Calculated properties

We ran HSE on SrAu5 (P6/mmm) (structure optimized with r2SCAN) and found that its ρ₀λ product along a (constant mean free path approximation) is 17.2 ×10⁻¹⁶ Ω m², its ρλ along the c axis at constant λ is 8.87 ×10⁻¹⁶ Ω m² and its constant-mean-free-path ρλ (harmonic mean over the three principal axes) is 13.1 ×10⁻¹⁶ Ω m². We ran LAK on La4Pb3 (I-43d) (structure optimized with r2SCAN) (remark: its Fermi surface is small, so slight doping could change this greatly; it has a gap, or nearly one, in some functional, so may be no metal) and found that its ρ₀λ product (constant mean free path approximation) is 547 ×10⁻¹⁶ Ω m². We ran LAK on CaHgPb (P63/mmc) (structure optimized with r2SCAN) and found that its ρ₀λ product along a (constant mean free path approximation) is 20.0 ×10⁻¹⁶ Ω m², its ρλ along the c axis at constant λ is 29.2 ×10⁻¹⁶ Ω m² and its constant-mean-free-path ρλ (harmonic mean over the three principal axes) is 22.3 ×10⁻¹⁶ Ω m². When Ca5Cu2Cd (I4/mcm) (structure optimized with r2SCAN) is calculated with HSE, the ρ₀λ product along a (constant mean free path approximation) is 18.7 ×10⁻¹⁶ Ω m², the ρλ along the c axis at constant λ is 24.0 ×10⁻¹⁶ Ω m² and the constant-mean-free-path ρλ (harmonic mean over the three principal axes) is 20.2 ×10⁻¹⁶ Ω m². We ran HSE on RhSn2 (I4/mcm) (structure optimized with r2SCAN) and found that its ρ₀λ product along a (constant mean free path approximation) is 13.4 ×10⁻¹⁶ Ω m², its ρλ along the c axis at constant λ is 19.5 ×10⁻¹⁶ Ω m² and its constant-mean-free-path ρλ (harmonic mean over the three principal axes) is 14.9 ×10⁻¹⁶ Ω m². When NaSn5 (P-421m) (structure optimized with r2SCAN) is calculated with HSE, the ρ₀λ product along a (constant mean free path approximation) is 21.0 ×10⁻¹⁶ Ω m², the ρλ along the c axis at constant λ is 384 ×10⁻¹⁶ Ω m² and the constant-mean-free-path ρλ (harmonic mean over the three principal axes) is 30.7 ×10⁻¹⁶ Ω m². We ran GGA-PBEsol on LuRu3B2 (P6/mmm) (structure optimized with r2SCAN) and found that its ρ₀λ product along a (constant mean free path approximation) is 13.5 ×10⁻¹⁶ Ω m², its ρλ along the c axis at constant λ is 8.58 ×10⁻¹⁶ Ω m² and its constant-mean-free-path ρλ (harmonic mean over the three principal axes) is 11.3 ×10⁻¹⁶ Ω m². When Na2Li5Sn4 (R-3m) (structure optimized with r2SCAN) is calculated with r²SCAN, the ρ₀λ product along a (constant mean free path approximation) is 24.9 ×10⁻¹⁶ Ω m², the ρλ along the c axis at constant λ is 504 ×10⁻¹⁶ Ω m² and the constant-mean-free-path ρλ (harmonic mean over the three principal axes) is 36.5 ×10⁻¹⁶ Ω m². We ran r2SCAN+SOC on EuGe2-type barium disilicide (structure optimized with r2SCAN) and found that its ρ₀λ product along a (constant mean free path approximation) is 25.7 ×10⁻¹⁶ Ω m², its ρλ along the c axis at constant λ is 34.6 ×10⁻¹⁶ Ω m² and its constant-mean-free-path ρλ (harmonic mean over the three principal axes) is 28.1 ×10⁻¹⁶ Ω m². When Sr3Ir4Sn4 (I-43m) (structure optimized with r2SCAN) is calculated with r²SCAN, the ρ₀λ product (constant mean free path approximation) is 30.3 ×10⁻¹⁶ Ω m². We ran r²SCAN on TaPd2 (Immm) (remark: not checked against measurements) and found that its ρ₀λ product along a (constant mean free path approximation) is 7.20 ×10⁻¹⁶ Ω m², its (ρ₀λ)_b, constant mean free path is 8.12 ×10⁻¹⁶ Ω m², its ρλ along the c axis at constant λ is 19.1 ×10⁻¹⁶ Ω m² and its direction-averaged ρ₀λ product (constant mean free path approximation) is 9.54 ×10⁻¹⁶ Ω m². We ran r2SCAN+SOC on IrCuB (Fdd2) (r2SCAN structure, axes c < a < b) and found that its ρ₀λ product along a (constant mean free path approximation) is 46.5 ×10⁻¹⁶ Ω m², its (ρ₀λ)_b, constant mean free path is 34.6 ×10⁻¹⁶ Ω m², its ρλ along the c axis at constant λ is 32.0 ×10⁻¹⁶ Ω m² and its constant-mean-free-path ρλ (harmonic mean over the three principal axes) is 36.7 ×10⁻¹⁶ Ω m². When Rh2Ga9 (P21/c) (DFT-r2SCAN optimised structure, b0 < a0 < c0) is calculated with r²SCAN, the constant-mean-free-path ρλ (harmonic mean over the three principal axes) is 26.7 ×10⁻¹⁶ Ω m². We ran r²SCAN on cubic YSn3 (remark: not checked against measurements; the phonons aren't converged) and found that its ρ₀λ product (constant mean free path approximation) is 9.11 ×10⁻¹⁶ Ω m². We ran RPBE on B2 IrAl (remark: not checked against measurements) and found that its ρ₀λ product (constant mean free path approximation) is 22.9 ×10⁻¹⁶ Ω m². When WC-type molybdenum phosphide is calculated with HSE (remark: not checked against measurements), the ρ₀λ product along a (constant mean free path approximation) is 13.2 ×10⁻¹⁶ Ω m², the ρλ along the c axis at constant λ is 9.69 ×10⁻¹⁶ Ω m² and the direction-averaged ρ₀λ product (constant mean free path approximation) is 11.8 ×10⁻¹⁶ Ω m². We ran r²SCAN on HfAg (P4/nmm) (structure optimized with r2SCAN) and found that its ρ₀λ product along a (constant mean free path approximation) is 12.1 ×10⁻¹⁶ Ω m², its ρλ along the c axis at constant λ is 18.9 ×10⁻¹⁶ Ω m² and its constant-mean-free-path ρλ (harmonic mean over the three principal axes) is 13.8 ×10⁻¹⁶ Ω m². When LaNiGa (P21/c) (r2SCAN structure, axes a < b < c) is calculated with HSE, the constant-mean-free-path ρλ (harmonic mean over the three principal axes) is 34.1 ×10⁻¹⁶ Ω m². We ran GGA-PBEsol on 211 MAX phase vanadium aluminum carbide (remark: not checked against measurements) and found that its ρ₀λ product along a (constant mean free path approximation) is 9.30 ×10⁻¹⁶ Ω m², its ρλ along the c axis at constant λ is 29.6 ×10⁻¹⁶ Ω m² and its direction-averaged ρ₀λ product (constant mean free path approximation) is 12.1 ×10⁻¹⁶ Ω m². When TaRhP (Pnma) (DFT-r2SCAN optimised structure, b0 < a0 < c0) is calculated with HSE, the ρ₀λ product along a (constant mean free path approximation) is 17.3 ×10⁻¹⁶ Ω m², the (ρ₀λ)_b, constant mean free path is 15.9 ×10⁻¹⁶ Ω m², the ρλ along the c axis at constant λ is 16.5 ×10⁻¹⁶ Ω m² and the constant-mean-free-path ρλ (harmonic mean over the three principal axes) is 16.6 ×10⁻¹⁶ Ω m². We ran r2SCAN+SOC on Hf2Ni2Sn (P4/mbm) (structure optimized with r2SCAN) and found that its ρ₀λ product along a (constant mean free path approximation) is 40.8 ×10⁻¹⁶ Ω m², its ρλ along the c axis at constant λ is 8.00 ×10⁻¹⁶ Ω m² and its constant-mean-free-path ρλ (harmonic mean over the three principal axes) is 17.2 ×10⁻¹⁶ Ω m². When TiPdGe (P-62m) (structure optimized with r2SCAN) is calculated with HSE, the ρ₀λ product along a (constant mean free path approximation) is 77.5 ×10⁻¹⁶ Ω m², the ρλ along the c axis at constant λ is 52.4 ×10⁻¹⁶ Ω m² and the constant-mean-free-path ρλ (harmonic mean over the three principal axes) is 66.8 ×10⁻¹⁶ Ω m². When HfCuSi2 (P4/nmm) (structure optimized with r2SCAN) is calculated with HSE, the ρ₀λ product along a (constant mean free path approximation) is 12.7 ×10⁻¹⁶ Ω m², the ρλ along the c axis at constant λ is 20.9 ×10⁻¹⁶ Ω m² and the constant-mean-free-path ρλ (harmonic mean over the three principal axes) is 14.6 ×10⁻¹⁶ Ω m². When AlB2-type NbB2 (P6/mmm) is calculated with HSE (remark: not checked against measurements), the ρ₀λ product along a (constant mean free path approximation) is 6.07 ×10⁻¹⁶ Ω m², the ρλ along the c axis at constant λ is 5.94 ×10⁻¹⁶ Ω m² and the direction-averaged ρ₀λ product (constant mean free path approximation) is 6.03 ×10⁻¹⁶ Ω m².